Formula & Case & Functional & Remark & Result \\
\hline
N dopant at the O site of amorphous In-Ga-O with cation ratio In:Ga = 3:1 & at the position of a host O atom formerly bound to In (2.06 Å), In (2.07 Å) and In (2.10 Å) & HSE06 (relaxed in HSE06) & a learned potential made the glass; not checked against measurements, and a related check on crystals missed; the RPA puts such levels lower in energy; one site in one model & (1+/1−) CTL below the CBM 0.12 eV \\
substitutional N at the O site in amorphous InGaZnO$_{4}$ & O site originally coordinated by two Ga at 1.89 and 1.89 Å and one In at 2.20 Å & HSE06 (relaxed in HSE06) & a learned potential made the glass; not checked against measurements, and a related check on crystals missed; one site in one model & (1+/0) CTL below the CBM 0.72 eV; (0/1−) CTL below the CBM 0.64 eV; (1+/1−) CTL above the VBM 1.76 eV; (1+/0) CTL above the VBM 1.72 eV; (0/1−) CTL above the VBM 1.80 eV \\
nitrogen-on-oxygen substitutional defect in amorphous indium-gallium-zinc oxide (In:Ga:Zn molar ratio of 1:3:2) & original local environment of the O site: 1 Ga at 1.79 Å, 2 Zn at 1.94 and 2.10 Å, 1 In at 2.41 Å & HISS & a learned potential made the glass; not checked against measurements, and a related check on crystals missed; a single hole may be bound too weakly; one site in one model & (0/1−) CTL below the CBM 1.32 eV; (0/1−) CTL above the VBM 2.45 eV \\
N on O's site in amorphous In-Ga oxide (In:Ga = 2:1) & at an O site originally bonded to In at 2.14 Å, In at 2.16 Å, In at 2.20 Å, In at 2.38 Å & DD-PBE0 & a learned potential made the glass; not checked against measurements, and a related check on crystals missed; a single hole may be bound too weakly; one site in one model & (1+/0) CTL below the CBM 0.62 eV; (0/1−) CTL below the CBM 1.30 eV; (1+/0) CTL above the VBM 2.62 eV; (0/1−) CTL above the VBM 1.94 eV \\
H-occupied O vacancy in amorphous In-Ga oxide with In:Ga = 1:2 & mean of the values at the individual sites & r2SCAN & a learned potential made the glass; not checked against measurements; the RPA puts such levels lower in energy; some of its traps are shallow in r2SCAN, and may ionise in a larger cell & (1+/1−) CTL below the CBM -0.78 eV; energy separation E$_{C}$ − E$_{T}$ for the +1/-1 transition, each charge state having made any downhill hop -0.86 eV \\
molecule of O$_{2}$ occupying an interstice of the amorphous In$_{2}$O$_{3}$ network & void-adjacent site where it sits as triplet O$_{2}$ in charge state 0, one O not bonded to any metal, the other bonded to In at 2.54 Å & HSE06 (relaxed in HSE06) & a learned potential made the glass; not checked against measurements, and a related check on crystals missed; one site in one model & (0/2−) CTL below the CBM 0.16 eV; (0/1−) CTL below the CBM 0.40 eV; (1−/2−) CTL below the CBM -0.09 eV \\
O_i in a-In-Zn-O (In:Zn = 1:3) & at a site where it relaxes in charge state 0 to a peroxide ion, with O–Zn bonds of 1.98, 2.04 and 2.42 Å on one O and 1.98 and 2.04 Å on the other & HSE06 & a learned potential made the glass; not checked against measurements, and a related check on crystals missed; the RPA puts such levels lower in energy; one site in one model & (0/2−) CTL below the CBM 0.35 eV \\
gallium on the nitrogen site in freestanding monolayer h-BN & - & r2SCAN+rVV10 & the conduction band edge is a weakly bound state; such values missed their lab check & (1+/0) CTL below the CBM 4.13 eV; (0/1−) CTL below the CBM 1.30 eV \\
O_i in a-Ga$_{2}$O$_{3}$ & where at net charge 0 the defect is a peroxide dumbbell, its two O ends bound to Ga at 1.95/1.97 Å and 1.91/2.03 Å respectively & HSE06 & a learned potential made the glass; not checked against measurements, and a related check on crystals missed; the RPA puts such levels lower in energy; one site in one model & (0/2−) CTL below the CBM 1.60 eV \\
O vacancy in amorphous In–Ga–Zn–O with a cation ratio In:Ga:Zn of 2:1:3 & 162-atom supercell, sample 2 & r2SCAN & a learned potential made the glass; not checked against measurements; the RPA puts such levels lower in energy & defect level +2/0 below E$_{C}$ (positive = below the CBM), with each charge state at its minimum-energy site -0.61 eV \\
amorphous indium zinc oxide (In:Zn = 5:1) with self-trapped holes forming a peroxide defect of charge +2 & on atoms up to a few Å from a valence-band-edge O atom initially bound to Zn at 1.87 and 1.88 Å and to In at 2.07 Å & HISS & a learned potential made the glass; not checked against measurements, and a related check on crystals missed; one site in one model & (2+/0) CTL below the CBM 1.53 eV; (2+/0) CTL above the VBM 1.28 eV \\
nitrogen-on-oxygen substitutional defect in amorphous indium-gallium-zinc oxide (In:Ga:Zn molar ratio of 1:2:1) & O site whose first coordination shell was Ga, Ga, In and Zn at 1.84, 1.93, 2.10 and 2.30 Å, respectively & DD-PBE0 & a learned potential made the glass; not checked against measurements, and a related check on crystals missed; one site in one model & (1+/1−) CTL below the CBM 1.51 eV; (1+/1−) CTL above the VBM 2.23 eV \\